Task: estimate the HSE result for the Zr_Al–Hᵢ pair in corundum (alumina) (charge -1, spin 1/2, about C1 symmetry, nucleus: Al with 6 O at 1.85 to 2.01 Å, 3.44 Å from the atom with the most spin).
Answer: e²qQ/h of ²⁷Al -5.60 MHz, quadrupolar asymmetry parameter ηQ 0.28, spin-up minus spin-down electron count in the atom's Voronoi cell 0.003 electrons, s-orbital spin population in the atom's PAW sphere 0.002 electrons, spin-up minus spin-down p occupation in the atom's PAW sphere 0.001 electrons and d-orbital spin population in the atom's PAW sphere 0.001 electrons

Task: estimate the r2SCAN+rVV10 with HSE06 band edges result for the point defect Zn_Pb in rock-salt lead selenide (No. 225) (under the most favourable growth conditions for the dopant, Δμ_Zn = -1.66 eV and Δμ_Pb = -1.33 eV relative to the elemental phases) (remark: not checked against measurements).
Answer: defect formation energy at the valence band maximum (q = 0) 0.97 eV and defect formation energy with EF halfway between the VBM and CBM 0.97 eV

Q: What does rev-vdW-DF2 give for SiH₂Cl₂* scission to SiHCl₂* + H* on Si-terminated IrSi (011) (axis convention b < a < c) precovered by 7.6 Si nm⁻² (surface cell area 1.57 nm²) (remark: not checked against measurements; a pose with a barely broken bond is lower; an adsorbed state may be short-lived)?
A: The reaction energy for separately adsorbed reactants and products is -0.95 eV.

Q: What does r²SCAN give for an O atom (bonded to 4 Zn; 3.27 Å from the defect) at an O vacancy (charge 0; the missing O was bonded to 4 Zn; nearest metals Zn at 1.7 Å, Zn at 1.8 Å, Zn at 1.9 Å, Zn at 2.1 Å and Zn at 3.2 Å) in amorphous In-Zn oxide (In:Zn = 1:5) (remark: not checked against measurements; a learned potential made the glass; it may ionize in a larger cell; with the core hole its sign may differ)?
A: The initial-state contribution to the O 1s binding energy shift from the average over O atoms in the defect-free film is 0.06 eV and the O 1s binding energy shift without final-state effects, relative to the same atom in the absence of the defect is 0.09 eV.